{"formula": "Mg3SeTe2", "sg": "Cc", "case": "Ag incorporated on the Mg sublattice (site 1 of 3), site fraction 1/18", "xc": "N12", "calculated widest gap near the Fermi level [eV]": 1.911, "calculated gap between filled and empty levels [eV]": 0.000}